First-principles data

DFT (r2SCAN) gives an O atom (bonded to 2 In, 1 Ga and 1 Zn; 3.07 Å from the defect) at interstitial H (charge -1; as H on metal; nearest metals Ga at 1.6 Å, Zn at 1.8 Å, Zn at 2.9 Å, Ga at 3.1 Å and Zn at 3.5 Å) in InGaZnO$_4$ in the amorphous state (remark: not checked against measurements; a learned potential made the glass; usually not the lowest form at this charge; includes a lasting rearrangement of the glass; without the cell's charged background, about 0.2 eV higher per unit of positive charge; with the core hole its sign may differ) an initial-state O 1s binding-energy shift (relative to its element's mean in the defect-free film) of -0.28 eV and an initial-state O 1s binding-energy shift (relative to the same atom without the defect) of 0.06 eV.

HSE06-D3(BJ)//r2SCAN+rVV10 predicts that the reaction SiH2CH3* → SiH* + CH4(g) (elimination from an adsorbed fragment; the group's CH3 leaves with one of its own H atoms) at two bonded surface atoms (Ge-SiH2CH3 and Ge-H) on H-terminated Si(110) except at the reaction site (lateral cell area of 1.25 nm²) (remark: not checked against measurements) has a reaction energy (to the separated products) of 1.86 eV, a reaction energy (to the adsorbed products, before desorption) of 1.69 eV and a desorption energy of the gaseous product of 0.17 eV.